Crystal; Symmetry; Case; Theory; Remark; Result
the reaction Mo((CH3)3CN)2(CH3NCH2)(N(CH3)2)* → Mo((CH3)3CN)2(N(CH3)2)* + CH3NCH2* on Mo/N-terminated β-Mo2N(001); -; -; rev-vdW-DF2; "this method puts whole depositions too far uphill; the program warned about an electronic state"; energy of reaction with all species adsorbed separately -0.69 eV
reaction cyclo[CH(SiH)CHCHCHCH]* → (Cp)* + SiH* on Si-terminated NbSi2(10-12); -; -; harmonic transition-state theory on rev-vdW-DF2; this method missed its lab check on barriers; "log10 of the forward rate constant in s⁻¹ at 200 °C 8.8; log10 of the forward rate constant in s⁻¹ at 300 °C 9.8; log10 of the forward rate constant in s⁻¹ at 400 °C 10.5; log10 of the reverse rate constant in s⁻¹ at 300 °C, per site at unit coverages 7.5"
β-Si3N4; -; V(Si) center, charge 0, spin 1, about Cs symmetry, nucleus: Si with 4 N at 1.73 to 1.74 Å, 4.38 Å from the atom with the most spin, mean of 2 alike; PBEsol on HSE06 geometries; the isotropic part lacks core polarization; "²⁹Si Fermi contact term -0.54 MHz; anisotropic ²⁹Si hyperfine constant b (A∥ = a + 2b) -0.26 MHz"
gas-phase ion-pair formation e⁻ + Ru(allyl)I(CO)3 → Ru(allyl)I(CO)2⁻ + CO⁺ + e⁻; -; -; B2GP-PLYP-D3(BJ)//ωB97X-D3(BJ); not checked against measurements; 0 K thermochemical limit for the reaction 13.54 eV
(-111) face of bare monoclinic ZrO2; -; ordered monolayer of the phosphonic acid C6H7O3P (R-PO(OH)2 → RPO3H* + H*, R = phenyl, H* on a surface anion), surface density 2.25 molecules per nm², 1 in each cell; rev-vdW-DF2; "this kind of calculation missed its lab check; such changes were mostly too negative; protons moved, so the layer isn't quite the equation's product"; coating-induced vacuum level shift without band bending -1.23 eV
Au(111) with 7.7 F per nm² on its terrace; -; etch step *AuF2 + *F → AuF3(g) (the Au is an adatom, and takes F from the terrace), 1.16 nm² cell; r2SCAN+rVV10; a structure isn't fully relaxed; zero-point correction to the activation barrier 0.00 eV
Rh; Fm-3m; B trapped at a vacancy, B next to 5 Rh, including the vacancy's formation, B taken from B2H6 with release of H2; r2SCAN; not checked against measurements; "solution energy E_sol excluding zero-point energy 1.13 eV; dissolution energy including zero-point vibrational energy 0.77 eV"
the gas-phase ion-pair formation e⁻ + SeCl4 → SeCl3⁺ + Cl⁻ + e⁻; -; -; B2GP-PLYP-D3(BJ)//ωB97X-D3(BJ); not checked against measurements; 0 K thermochemical limit for the reaction 6.39 eV
SiClF3 adsorbed on the Si-terminated C54 TiSi2(111) surface; -; -; r2SCAN+rVV10//rev-vdW-DF2; the same calculation in rev-vdW-DF2 missed its lab check on binding energies; "adsorption free energy in the harmonic approximation at 200 °C and 10 Pa 0.88 eV; adsorption free energy in the harmonic approximation at 300 °C and 10 Pa 1.11 eV; adsorption free energy in the harmonic approximation at 400 °C and 10 Pa 1.33 eV"
clean (0001) surface of ruthenium; -; "reaction Ru(tmm)(CO)3 → C7H5O3Ru* + H* (by C-H scission; Ru(tmm)(CO)3 = tricarbonyl(trimethylenemethane)ruthenium), 1.01 nm² of surface per supercell"; rev-vdW-DF2//r2SCAN+rVV10; "r2SCAN+rVV10 missed its lab check on barriers; the adsorbed molecule has a nearly broken bond"; activation energy Ea referenced to the adsorbed state 0.50 eV
cubic InPd3; Pm-3m, cubic; -; r2SCAN + Boltzmann transport; this method missed its lab check; "electron-phonon resistivity ρe-ph at T = 295 K 9.91 μΩ cm; electron-phonon resistivity ρe-ph at T = 373 K 12.7 μΩ cm; electron-phonon resistivity ρe-ph at T = 673 K 22.8 μΩ cm"
4H-SiC; P63mc; Mg on C's site, 4H polytype, quasi-cubic (k) C site, charge +2, 2 unpaired electrons, Mg relaxed off the site, no free-carrier scattering, 1e20 defects/cm³; PBEsol (partly with r2SCAN force constants) + T-matrix and Boltzmann transport; "the same calculation in r2SCAN missed its lab check on dopants that give free carriers; the defect's scattering is probably a little low; leaves out scattering by the defect's spin or reorientation; from a small supercell, whose images affect the defect strongly"; "mean phonon scattering rate at 2 THz due solely to defect-induced IFC changes 1.3 ns⁻¹; mean phonon scattering rate at 3 THz due solely to defect-induced IFC changes 25 ns⁻¹; mean phonon scattering rate at 4 THz due solely to defect-induced IFC changes 210 ns⁻¹; mean phonon scattering rate at 6 THz due solely to defect-induced IFC changes 140 ns⁻¹; mean phonon scattering rate at 8 THz due solely to defect-induced IFC changes 210 ns⁻¹; mean phonon scattering rate at 12 THz due solely to defect-induced IFC changes 230 ns⁻¹"
Si28B6P4O75 model of BPSG with three B and two P for every 14 Si; -; one He atom, lowest-energy site in one cell, centered 2.92 Å from the nearest atom of the pristine glass, shortest contact He–O 2.94 Å; r2SCAN on r2SCAN+rVV10 geometries; "not checked against measurements; the glass is a bond-switching model"; E_sol (vs. free gas, < 0 if bound) 0.00 eV
terbium-doped Hf0.5Zr0.5O2 in the polar Pca2_1 phase, Tb on 12.5% of cation sites with compensating V_O on 3.12% of O sites; -; no applied stress, one SQS realization with cell contents Hf14Zr14Tb4O62; r2SCAN; not checked against measurements; "unit-cell dimension a 5.281 angstrom; unit-cell edge b 5.095 angstrom; lattice constant c 5.146 angstrom"
Σ3 (441)/(225) asymmetric tilt grain boundary about [1-10] in RhAl (CsCl structure); -; -; PBEsol; not checked against measurements; interfacial work of separation 3.23 J/m2
otherwise H-covered Si(001)-2×1; -; band of the antisymmetric Si-H stretch of SiH2 bonded to two Si (one mode per cell) at the reacting site after the step Si2H6(g) → Si2H5* + H* (at the two atoms of one dimer (bare Si and bare Si)), 2.4 nm² cell; PBEsol; the product may have lower forms; harmonic frequency 2128 cm⁻¹
N on O's site in amorphous In-Ga-Zn oxide (In:Ga:Zn = 1:2:1); -; at an O site originally bonded to Ga at 1.82 Å, Ga at 1.87 Å, In at 2.08 Å, Fermi level at the conduction band minimum, against ½N2 and ½O2; HSE06 (relaxed in HSE06); "a learned potential made the glass; not checked against measurements, and a related check on crystals missed; one site in one model"; "defect formation energy E^f[X^q] for q = +1 6.22 eV; defect formation energy E^f[X^q] for q = 0 4.60 eV; defect formation energy E^f[X^q] for q = -1 3.93 eV"
subsurface interstitial P under the W(110) surface; -; 1.8 P atoms/nm², most stable site 2.15 to 4.3 Å deep; rev-vdW-DF2; -; "signed vertical distance of P above the clean slab's top atoms -4.31 angstrom; closest phosphorus–tungsten contact distance 2.12 angstrom; Bader charge on P -0.94 e"
gas-phase reaction LaCl3(AsH3) → LaCl3 + AsH3; -; -; PBE0-D3(BJ); not checked against measurements; "BDE at 298 K 56.2 kJ/mol; ΔrS(298 K, 1 bar) 135 J/(mol K)"
an adatom of Ag on free-standing monolayer h-BN; -; -; r2SCAN+rVV10 with spin–orbit coupling; "the conduction band edge is a weakly bound state; such values missed their lab check"; "transition level ε(0/+1) measured down from the CBM 4.70 eV; transition level ε(−1/0) measured down from the CBM 1.04 eV"
Sc(CH3C(O)CHC(CH2)O) surface species on Al3Sc(111) whose outermost layer consists of Al and Sc atoms; -; -; rev-vdW-DF2; -; d_max(C-O) within the adsorbate 1.36 angstrom
amorphous InGaZnO4 quenched at 3 K/ps; -; O atom (bonded to 1 In, 1 Ga and 1 Zn at 1.80 to 2.06 Å), pristine structure from quench run 2; HSE06 on r2SCAN geometries; "such values missed their lab check; a learned potential made the glass"; ¹⁷O QCC (C_Q) 4.25 MHz
unimolecular decomposition of the isolated ZrF2(NH2) cation to ZrF2 + NH2⁺; -; -; ωB97M-V//ωB97X-D3(BJ); "not checked against measurements; a ground state's spin is unsure"; dissociation energy D_0 8.69 eV
second intermediate in the aqueous cleavage of the Si-N bond of Si(NH2)2F-NH2 (a cluster model of silicon nitride) by F⁻; -; "3 further explicit waters, etchant at 1 mol/L, associative path; at this point: adduct"; B3LYP-D4/C-PCM; -; "length of the Si–N bond to the leaving group 1.756 angstrom; silicon–oxygen distance in the new bond 1.674 angstrom; angle between the newly formed bond and the leaving-group bond 115 deg"
diamond-cubic Ge; Fd-3m, cubic; Ta(Ge) center, net magnetization 1 μB (q = 0), 2 μB (q = -1); HSE06; "from an extrapolated curve; such barriers missed their lab check, and real ones can be far lower"; classical hole capture barrier at charge -1 from the configuration coordinate diagram 0.77 eV
B–Xe pair (neutral atoms, isolated); -; lowest-lying state found, rV(r)/(Z_1Z_2) in atomic units; scalar-relativistic r2SCAN; not checked against measurements; "screening function of the repulsive pair potential at 0.45 Å 0.0940; screening function of the repulsive pair potential at 0.5 Å 0.0791; screening function of the repulsive pair potential at 0.6 Å 0.0559; screening function of the repulsive pair potential at 0.7 Å 0.0402; screening function of the repulsive pair potential at 0.8 Å 0.0299; screening function of the repulsive pair potential at 0.9 Å 0.0227"
amorphous hydrogenated silicon carbonitride (a-SiCN:H) containing 39 at.% hydrogen (Si36N22C28H54 model); -; reaction Si-CH3 + CH3OH → Si-OCH3 + CH4 of one molecule with one Si-CH3 bond, attack on Si bonded to 3 N and 1 C, cleaving one typical 1.86 Å bond to C that carries 3 H and 1 Si, at 109°, 112° and 113° to that bond; r2SCAN+rVV10; "barely checked against measurements; the glass is a bond-switching model; probably about 0.2 eV too low, to judge by coupled cluster on molecules"; "transition-state energy relative to the gas-phase molecule and pristine glass 1.72 eV; activation energy Ea from the lowest-energy pre-reaction state at the bond 2.32 eV"
a-In-Zn-O (cation ratio In:Zn = 2:1); -; "14 O atoms (those within 4 Å of the defect) at an O vacancy holding one H (charge +1; as H on metal; the missing O was bonded to 2 In and 2 Zn; nearest metals In at 2.1 Å, Zn at 2.2 Å, Zn at 2.6 Å, In at 2.6 Å and Zn at 3.3 Å)"; r2SCAN; "not checked against measurements; a learned potential made the glass; without the cell's charged background, about 0.2 eV higher per unit of positive charge"; mean O 1s binding energy shift in the initial-state approximation, relative to the same atoms without the defect 0.10 eV
monoclinic HfO2; -; H(O) center, threefold-coordinated O site, +1 charge state, free-carrier scattering neglected, defect concentration 1×10²⁰ cm⁻³, directionally averaged; r2SCAN + T-matrix and Boltzmann transport; "this method missed its lab check on dopants that give free carriers; the defect's scattering is probably a little low; the host's anharmonic force constants fit less well than usual"; "phonon thermal conductivity kph at 300 K for a Casimir length of 20 nm 5.09 W/m·K; phonon thermal conductivity kph at 300 K for a Casimir length of 100 nm 7.82 W/m·K; phonon thermal conductivity kph at 300 K for a Casimir length of 1000 nm 10.8 W/m·K"
amorphous Si36O75H6 cell representing SiO2 with one OH per six silicon atoms; -; reaction Si-OH + H2 → Si-H + H2O of one molecule with one Si-OH bond, cleavage of one 1.62 Å bond chosen for a low-lying transition state, between an attacked Si bonded to 4 O and a leaving O bonded to 1 H and 1 Si with a bond angle of 118°; r2SCAN+rVV10; "not checked against measurements; the glass is a bond-switching model"; energy of the molecular precursor state relative to the gas-phase molecule plus the empty glass 0.03 eV
orthorhombic Pbca (antipolar) ZrO2 doped with Si at a 3.12% cation-site fraction and made O-deficient by uncompensated vacancies on 1.56% of O sites; -; no applied stress, one SQS realization with cell contents Zr31SiO63; r2SCAN+rVV10; -; V per cation 33.70 Å3
pristine (100) facet of Cu; -; ordered monolayer of the alkyne C20H38 (R-C≡CH → RCC* + ½ H2, R = octadecyl), surface density 5.26 molecules per nm², 2 in each cell; rev-vdW-DF2; "this kind of calculation missed its lab check; such changes were mostly too negative"; work function change upon coating -2.03 eV